We ran DFT (r2SCAN) on MgAu2In (Fm-3m) and found that its bulk modulus is 98 GPa.

When Mn2Pd4InSb (P4/mmm) is calculated with DFT (r2SCAN), the bulk modulus is 135 GPa.

When Ti2Cd4O (P-3m1) is calculated with DFT (r2SCAN), the bulk modulus is 93 GPa.

We ran r2SCAN+rVV10 on BaH2BO3(OH) (P21) and found that its bulk modulus is 61 GPa.